When Mg3TeO6 in R3 is calculated with r²SCAN, the effective mass of electrons is 0.48 m_0.